Simulation summary

Task: estimate the PBE result for Co3NiSi8 in Pm-3m, no. 221 (-1.5% biaxial strain in the (110) plane) (remark: doubtful).
Answer: density of states within about 0.4 eV of the Fermi energy 0.291 states/eV per atom

Task: estimate the PBEsol result for CSi5 in I-4m2, no. 119 (remark: doubtful).
Answer: density of states within about 0.2 eV of the Fermi energy 0.067 states/eV per atom

In experiments on ZnSe (P63mc), the band gap is 2.8 eV (wurtzite, 0 K, direct).
Task: estimate the PBE0 result for 2H-ZnSe.
Answer: theoretical minimum direct energy gap 2.968 eV

Q: What does BLYP+D3 give for Cd2ZnTe3 in Cm (-0.5% uniaxial strain along [001])?
A: The directionally averaged hole effective mass (harmonic mean) is 0.159 m_0, the strain energy Es is 0.094 meV/atom and the uniaxial stress σ (positive in tension) is -0.178 GPa.

Task: estimate the PET-OMat-S (machine-learned potential) result for WCrO6 in P4/mmm, no. 123.
Answer: volume 13.8 A^3/atom

Q: What does MACE-MPA-0 (machine-learned potential) give for Nb2TiVO8 in Cm?
A: The volume is 13.5 A^3/atom.

Q: What does r2SCAN give for HfZrN2 in P-6m2 (remark: doubtful)?
A: The Fermi-surface average of vF is 4.795 10⁵ m/s.

Q: What does PW91 give for MnCoPd3Ni3 in P-4m2, no. 115?
A: The magnetic moment is 1.10 μB per atom.

Task: estimate the PBEsol result for ordered InGa0.5Al0.5O3 in R3, no. 146 (+2% uniaxial strain along [0001]).
Answer: directionally averaged hole effective mass (harmonic mean) 1.592 m_0, strain energy Es 2.486 meV/atom and uniaxial stress σ (positive in tension) 4.106 GPa

Task: estimate the LDA result for an ultrathin sheet of MoS2 (remark: without LO-TO splitting).
Answer: maximum zone-center phonon frequency (no LO-TO splitting) 479 cm-1

Task: estimate the PBEsol result for Nb2RuCo3 in P63/mmc, no. 194.
Answer: magnetic moment 0.18 μB per atom

Task: estimate the RPBE result for ordered Zr0.5Hf0.5Si in Pmmm, no. 47.
Answer: volume 18.4 A^3/atom